Formula	Space group	Case	Theory	Remark	Result
triclinic Li2HgSiSSe3	#1	67% unlike-species pairs, P1 ordering	PBE0	doubtful: it includes the strain energy of another functional's geometry	energy relative to the Cm order with 67% unlike pairs -5.633 meV/atom
monoclinic Ti6TaAl5	#10	-	r2SCAN+rVV10	-	density of states within about 0.4 eV of the Fermi level 0.772 states/eV per atom